Simulation summary

missing O atom near the interface of amorphous HfO2 with amorphous InGa3Zn2O8, 0.7 Å into the amorphous InGa3Zn2O8 from interface 1; r2SCAN (remark: one site in one model; one charge is only metastable; a nearby site is lower; a lower state of another sort isn't counted; includes a wider rearrangement of the stack; a lower structure may be missing; the same calculation in HSE06 missed its lab check); thermodynamic charge-state transition energy (+2/+1) measured from the valence band top of amorphous InGa3Zn2O8 2.78 eV
gas-phase reaction Ru(CO)4(py) → Ru(CO)3(py) + CO, py: pyridine; a collision-limit estimate on CCSD(T)//PBE0-D3(BJ) (remark: not checked against measurements); upper bound on log10(k∞/s⁻¹) at 200 °C 6.5; upper bound on log10(k∞/s⁻¹) at 300 °C 8.5; upper bound on log10(k∞/s⁻¹) at 400 °C 9.8
SrTiO3 in its perovskite form, (111) film clamped to the lattice of SrRuO3, space group Cc, pseudocubic axes a ≤ b ≤ c; PBEsol on r2SCAN+rVV10 geometries (remark: not checked against measurements); average Born effective charge of O along the a axis -3.22 e; average Born effective charge of O along the b axis -3.22 e; Born effective charge along c averaged over all O ions -3.22 e
amorphous Ta2O5 surface bearing 4.7 OH groups per nm², H2 adsorbed on a full inhibitor layer of butylphosphonic acid (bound by BuPO3H2 + OH* → PC4H10O3* + H2O; 4.7 per nm²), 1.27 nm² cell, gas at 10 Pa; transition-state theory on HSE06-D3(BJ)//r2SCAN+rVV10 (remark: r2SCAN+rVV10 missed its lab check on layers' densities and losses; one patch of a glass that a learned potential made; the reference surface relaxed to a lower form; the slab has a lower form); base-10 logarithm of the equilibrium fractional coverage of the intact adsorbate at 250 °C, without reactions -7.5
wurtzite GaN (P63mc), O on N's site next to a vacancy of Ga, charge +1, spin 3/2, about Cs symmetry, nucleus: N with 4 Ga at 1.94 to 1.96 Å, 2.98 Å from the atom with the most spin, mean of 2 alike; HSE06 (remark: a state with opposed spins is lower; the ground state is unsure); site-projected net spin of p character (PAW sphere) 0.032 electrons
ZnO (wurtzite), Mg content 16.7% of cation sites, (0001) film at -1% biaxial strain, one quasi-random Zn40Mg8O48 cell, lowest unconstrained path found for polarization reversal in 48 formula units; PBEsol (remark: not checked against measurements); polarization switching barrier 59.6 meV per formula unit
otherwise H-passivated Si(001)-2×1 surface, reaction GeH3* + H* → GeH2* + H2(g) (elimination from an adsorbed fragment; the group's H leaves with the other site's H) at neighbouring atoms of two dimers in one row (Ge-GeH3 and Ge-H), 2.36 nm² cell; transition-state theory on r2SCAN+rVV10 (remark: not checked against measurements); log10(k/s⁻¹) at 400 °C -1.4; log10(k/s⁻¹) at 600 °C 2.3; log10(k/s⁻¹) at 800 °C 4.7; log10(k/s⁻¹) at 1000 °C 6.3
gas-phase dissociative ionization e⁻ + SbH2(SMe) → SbH2⁺ + SMe + 2 e⁻; CCSD(T)//ωB97X-D3(BJ) (remark: not checked against measurements); thermochemical threshold E_th(0 K) 10.93 eV
HfZrO4 (hafnium zirconium oxide) (Pc), nitrogen at an interstitial site (N_i), an ordered alloy, in its lowest form at each charge; HSE06 (remark: not checked against measurements); (−1/0) defect level above the top of the valence band 2.66 eV; shift per unit pressure of the (0/-1) defect level measured from the valence band edge, E_T − E_V -16 meV/GPa; ∂(E_CBM − ε(0/-1))/∂P 27 meV/GPa
the reaction CH2C(C)N* → CH2CC* + N* on Al-terminated Al3Ta(110); RPBE//rev-vdW-DF2 (remark: not checked against measurements); reaction energy with each species adsorbed separately 0.45 eV
O at a subsurface interstitial site of Al(111), 2.0 O atoms/nm², most stable site 2.15 to 4.3 Å deep; r2SCAN+rVV10 on rescaled rev-vdW-DF2 geometries (remark: the same calculation in rev-vdW-DF2 missed its lab check on pure metals); reaction energy for H2O(g) → O(absorbed) + H2(g) (negative if exothermic) -1.28 eV; ΔE vs. O(ads) 0.90 eV
β-Si3N4(0001) surface with 6.0 NH2 and 6.0 NH groups per nm², C atom (in C3H12HfN3; bonded to 3 H and C) of the adsorbed product of the step N-Hf(NH2)(NEtMe)2* + NH3 → N-Hf(NH2)2(NEtMe)* + HNEtMe (earlier: Hf(NEtMe)4 binds at N-H and loses NEtMe as HNEtMe, then NH3 replaces the grafted group's NEtMe with NH2, releasing HNEtMe), coverage 0.67 per nm²; r2SCAN ΔSCF on r2SCAN+rVV10 geometries (remark: its lab check passed, but had no case like this; the product may have lower forms); C 1s core-electron binding energy (CEBE) from the adsorbate-free substrate's vacuum level on a scale anchored to one measured line 288.51 eV